Calculations on an interstitial O2 molecule in a-GaZnO with Ga:Zn = 5:1 with DD-PBE0 (remark: a learned potential made the glass; not checked against measurements, and a related check on crystals missed) yield a standard deviation of the transition level ε(0/-2) over void-adjacent sites of 0.12 eV, a standard deviation of the transition level ε(0/-1) over void-adjacent sites of 0.21 eV and a standard deviation of the transition level ε(-1/-2) over void-adjacent sites of 0.15 eV.